Computed values

We ran LDA on r2SCAN+rVV10 geometries on a free-standing (-111) film of 6 cation layers cut from monoclinic (P21/c) Hf0.5Zr0.5O2 (Hf and Zr in alternate planes, with 2 H2O taken up on each face, doped with 2 La for Hf and 1 O vacancy per 44 Å² cell, dopants in the outermost cation layer at the face with the higher vacuum level before doping) (remark: the same calculation in r2SCAN+rVV10 missed its lab check; includes a lasting rearrangement of the host) and found that its relative energy of La at this site vs. the film center (negative if more stable here) is -1.047 eV per La.
We ran LDA on r2SCAN+rVV10 geometries on a free-standing (001) film of 6 cation layers cut from antipolar orthorhombic (Pbca) ZrO2 (indexed on a 10.1 × 5.3 × 5.1 Å cell, bare, doped with 2 La for Zr and 1 O vacancy per 53 Å² cell, dopants in the outermost cation layer) (remark: the same calculation in r2SCAN+rVV10 missed its lab check; the doped film is only metastable with the dopants in the middle) and found that its relative energy of La at this site vs. the film center (negative if more stable here) is -1.040 eV per La.